| Compound | Space group | System | Method | Remark | Result | experiment |
|---|---|---|---|---|---|---|
| Pd3 Se4 | P-1, #2 | substitutional sulfur on the selenium site (5-fold site), on 1 of 20 sublattice sites | DFT (PBEsol) | - | density of states within about 0.4 eV of the Fermi level 0.488 states/eV per atom | - |
| As1 Cs1 Zn1(010) surface | C2/m, #12 | 8.3 Å thick film | r2SCAN+SOC | - | ionization energy 2.55 eV | - |
| Ba2Au5Ga | - | (100) film, about 10 Å thick (on the ordered crystal's own axes), with Zn for the outermost Au | HSE06 hybrid DFT | doubtful: this k-mesh is coarse for a metal | work function 3.62 eV | - |
| CrB-type scandium monosilicide(100) surface | Cmcm, #63 | 5.9 Å thick film | r2SCAN+D3(BJ)-ATM | - | calculated band gap 0.00 eV | bulk ScSi (Cmcm): band gap 0 eV (metallic, no gap) |
| Rh1 Ta1 Zr2(110) surface | P4/mmm, #123 | 7.0 Å thick film | HSE06 hybrid DFT | - | density of states within about 0.2 eV of the Fermi level 0.971 states/eV per atom | - |
| α-hafnium(0001) surface | - | 10.0 Å thick film | DFT-LDA | - | work function 4.59 eV | Hf (hcp, P63/mmc): work function 3.9 eV (photoemission) |
| Al4 Ni5 Sc1(110) surface | P4/mmm, #123 | 4.1 Å thick film | HSE06 hybrid DFT | - | work function 4.35 eV | - |
| Sb2 V1 Zr6 | P31m, #157 | - | PBEsol+DMFT | - | largest lasting moment of a d shell in the paramagnet 0.287 μB; largest instantaneous moment of a d shell 1.928 μB | - |
| Bi1 Ga1 Sn1(110) surface | I4mm, #107 | 12.2 Å thick film | r2SCAN+SOC | doubtful | density of states within about 0.2 eV of the Fermi level 0.465 states/eV per atom | - |
| Mn3 Ni1 | I4/mmm, #139 | - | DFT (PBEsol) | doubtful | density of states within about 0.2 eV of the Fermi level 1.098 states/eV per atom; mean Fermi velocity 2.862 10⁵ m/s; spin polarisation near the Fermi level 33.67 %; shear modulus (Hill average) 138.0 GPa; Young's modulus (Hill average) 335.0 GPa; elastic constant C11 305.1 GPa | - |
| Br2 Cl2 Mg1 Rb2 | I4/mmm, #139 | neutral bromine-site vacancy, 35-atom cell, μi = μi(pure element) | SCAN | doubtful: it includes the strain energy of another functional's geometry | formation energy 4.46 eV | - |
| germanium selenide | R-3m, #166 | free-standing 2D crystal, 3 ML | r2SCAN+rVV10 | - | hole mass (harmonic mean over directions) 0.286 m_e | - |